{"compound": "NdZn5", "space_group": "P6/mmm", "method": "DFT-r2SCAN", "dominant Raman mode frequency [1/cm]": 140}
{"compound": "ordered Cd0.5Zn0.5Se0.5S0.5", "space_group": "P3m1, no. 156", "method": "DFT-r2SCAN", "dominant Raman mode frequency [1/cm]": 297, "strongest Raman peak area as % of total spectral area": 51, "Raman scattering efficiency S of the strongest mode [×10⁻⁹ per cm per sr]": 61, "differential Raman cross section per unit volume summed over all lines [×10⁻⁹ per cm per sr]": 120, "mean ε_∞": 5.87}
{"compound": "RbBe2(BO3)F2", "space_group": "R32", "method": "DFT-r2SCAN", "dominant Raman mode frequency [1/cm]": 347, "strongest Raman peak area as % of total spectral area": 29, "Raman scattering efficiency S of the strongest mode [×10⁻⁹ per cm per sr]": 5.7, "differential Raman cross section per unit volume summed over all lines [×10⁻⁹ per cm per sr]": 19, "mean ε_∞": 2.16}
{"compound": "Ca2ZnAsP", "space_group": "Cmc21", "method": "DFT-r2SCAN", "dominant Raman mode frequency [1/cm]": 176, "strongest Raman peak area as % of total spectral area": 19, "Raman scattering efficiency S of the strongest mode [×10⁻⁹ per cm per sr]": 580, "differential Raman cross section per unit volume summed over all lines [×10⁻⁹ per cm per sr]": 3100, "mean ε_∞": 8.79}